Simulation summary

Cs2AuH (R-3m) was studied in WC, where its lowest optical phonon at the zone centre (negative if imaginary) equals 45.40 cm⁻¹.
Within PET-OMAD-S (machine-learned potential), trigonal Y3SeS2 (P-3m1) is found to have a lowest optical phonon at the zone centre (negative if imaginary) of 113.7 cm⁻¹.
trigonal Ta2Sn2S7Se (P3m1) (uniaxial [11-20] strain of +1.5%, laterally clamped) was studied in rVV10, where its lowest optical phonon at the zone centre (negative if imaginary) equals 17.09 cm⁻¹.
orthorhombic In4GaP3Sb2 (Imm2) was studied in PET-OMat-S (machine-learned potential), where its lowest optical phonon at the zone centre (negative if imaginary) equals 34.24 cm⁻¹, its mean lattice thermal conductivity at 300 K equals 7.905 W/(m K) and its mean lattice thermal conductivity at 300 K with a single isotope of each element equals 7.946 W/(m K).
tetragonal Y2BiO2 (I4/mmm) was studied in SevenNet-l3i5 (machine-learned potential), where its lowest optical phonon at the zone centre (negative if imaginary) equals 58.13 cm⁻¹.
Within PBEsol, tetragonal LaNiSn (P4/nmm) is found to have a lowest optical phonon at the zone centre (negative if imaginary) of 77.98 cm⁻¹.
rhombohedral ordered Mg0.4Cd0.6S (R-3m) (biaxially strained by +2% in the (10-10) plane, cell otherwise fixed) was studied in r2SCAN, where its lowest optical phonon at the zone centre (negative if imaginary) equals 45.67 cm⁻¹, its mean electronic relative permittivity equals 6.451 and its long-wavelength refractive index (mean over directions) equals 2.540.
cubic W3Hg (Pm-3n) was studied in HSE06, where its lowest optical phonon at the zone centre (negative if imaginary) equals 62.56 cm⁻¹.